Calculated properties

monoclinic BaRh3As2 (C2/m)
functional: r²SCAN
interband ε2 (0.5 eV): 65
interband ε2 (0.75 eV): 47
interband ε2 (1 eV): 32
interband ε2 (1.25 eV): 26
interband ε2 (1.5 eV): 23
interband ε2 (2 eV): 16